According to PBE, α-NbO2 (I41/a) has a ΔHf of -2.5 eV per atom. In the lab, it shows a formation enthalpy of -799 kJ/mol (298 K). At the HSE06 level, Au2V (No. 63) shows a ΔHf of -0.3 eV per atom.